DFT results

interstitial H near the orthorhombic Hf₀.₅Zr₀.₅O₂(100)/amorphous Al₂O₃ interface (on the a-Al₂O₃ side, 2.1 Å from interface 2, bonds: 1 O at charge +1, 1 Al at charge -1) was studied in HSE06 (remark: one site in one model; this method missed its lab check), where its defect charge transition energy (+1/-1) above the valence band edge of orthorhombic Hf₀.₅Zr₀.₅O₂ equals 3.95 eV, its E_CBM(orthorhombic Hf₀.₅Zr₀.₅O₂) − ε(+1/-1) equals 1.62 eV, its +1/-1 CTL referenced to the VBM of amorphous Al₂O₃ equals 3.55 eV and its trap level (+1/-1) below EC of a-Al₂O₃ equals 1.89 eV.

an O vacancy plus N close to the interface between orthorhombic-phase Hf₀.₅Zr₀.₅O₂(100) and amorphous SiO₂ (offset 0.7 Å from interface no. 1 toward the interior of the orthorhombic Hf₀.₅Zr₀.₅O₂) was studied in HISS (remark: one site in one model; the defect moves or rebonds away from this site; includes a wider rearrangement of the stack; its depth differs with its charge; the same calculation in HSE06 missed its lab check), where its defect charge transition energy (+5/+4) above the valence band edge of orthorhombic Hf₀.₅Zr₀.₅O₂ equals 2.16 eV.